Simulation summary

## hydroxylated α-cristobalite SiO₂(101) (single silanols, 4.9 OH/nm²), reaction O-H* + BCl3 + H2O → O-BCl2* + HCl + H2O (first ligand exchange), 1.63 nm² cell
HSE06-D3(BJ)//r²SCAN+rVV10 with a CCSD(T) cluster correction results
remark: not checked against measurements
ΔE_coads, both molecules before reaction, negative if bound: -1.48 eV
ΔE_rxn (separated reactants → separated products): -0.74 eV
ΔE (separated reactants → adsorbed products, before desorption): -1.32 eV
desorption energy of both products into the gas phase: 0.58 eV

## β-Si3N4(0001) with 6.0 OH and 6.0 NH per nm², etch step (*N)2(*NH)Si(OH) + HF(g) + HF(g) → (*N)(*NH)SiF(OH) + *NH + HF(g) (HF breaking the Si-N back bond (to *N), with a second HF as the proton's relay), 1.50 nm² cell
RPBE//r²SCAN+rVV10 results
remark: not checked against measurements; the surface is metastable, as it has a lower form
E_coads (both molecules before reaction, negative when bound): -0.48 eV
ΔE (separated reactants → separated products): 0.69 eV
reaction energy ΔE at the most favourable site found (isolated reactants to isolated products): 0.05 eV
energy of the adsorbed products relative to the separated reactants: 0.41 eV